DFT results

Si diffusion along the coincidence interface of Rh(111) with Al-terminated α-Al2O3(0001) (matched at 3:1 surface cells, rotated by 30°, Al2O3 strained by -2.2% and -2.2%) was studied in RPBE (remark: the same calculation in r2SCAN missed its lab check; an idealized interface; the cell's two interfaces act on each other across the thin layer), where its energy of the substitutional Si above the most stable state of Si there equals 0.08 eV, its energy of the pair of substitutional Si and a vacancy on Rh sites above the most stable state of Si there equals 0.97 eV and its energy of the Si interstitial or interstitialcy above the most stable state of Si there equals 0.00 eV.

Within DFT (PBEsol), Si diffusion along the Ir(111)/N-terminated TiN(111) coincidence interface (matched at 16:13 surface cells, rotated by 13.9°, TiN strained by 0.8% and 0.8%) (remark: the same calculation in r2SCAN missed its lab check; an idealized interface) is found to have an energy of the substitutional Si above the most stable state of Si there of 0.00 eV, an energy of the pair of substitutional Si and a vacancy on Ir sites above the most stable state of Si there of 0.93 eV and an energy of the Si interstitial or interstitialcy above the most stable state of Si there of 0.07 eV.